Calculated properties

When ordered Mg0.5Zn0.5Zr2 (space group P4/mmm, no. 123) is calculated with r²SCAN, the R at λ = 450 nm is 58 %, the R at λ = 550 nm is 56 %, the R at λ = 633 nm is 60 % and the R at λ = 650 nm is 60 %.

We ran r²SCAN on FePuC2 (space group P4/nmm, no. 129) and found that its R at λ = 450 nm is 46 %, its R at λ = 550 nm is 51 %, its R at λ = 633 nm is 55 % and its R at λ = 650 nm is 55 %.

When Ga4Sr (space group I4/mmm, no. 139) is calculated with r²SCAN, the R at λ = 450 nm is 60 %, the R at λ = 550 nm is 58 %, the R at λ = 633 nm is 57 % and the R at λ = 650 nm is 58 %.

When Ga2Mo5Ti (space group P-4m2, no. 115) is calculated with r²SCAN, the R at λ = 450 nm is 59 %, the R at λ = 550 nm is 57 %, the R at λ = 633 nm is 57 % and the R at λ = 650 nm is 58 %.

We ran r²SCAN on Cr4CaC4 (space group I4/m, no. 87) and found that its R at λ = 450 nm is 41 %, its R at λ = 550 nm is 47 %, its R at λ = 633 nm is 48 % and its R at λ = 650 nm is 48 %.

We ran r²SCAN on AlZnPd2La (space group P4/nmm, no. 129) and found that its R at λ = 450 nm is 49 %, its R at λ = 550 nm is 63 %, its R at λ = 633 nm is 59 % and its R at λ = 650 nm is 60 %.

When Al2PtZr2 (space group P4/mbm, no. 127) is calculated with r²SCAN, the R at λ = 450 nm is 49 %, the R at λ = 550 nm is 52 %, the R at λ = 633 nm is 53 % and the R at λ = 650 nm is 53 %.

We ran r²SCAN on Pd5CaP (space group P4/mmm, no. 123) and found that its R at λ = 450 nm is 49 %, its R at λ = 550 nm is 58 %, its R at λ = 633 nm is 55 % and its R at λ = 650 nm is 55 %.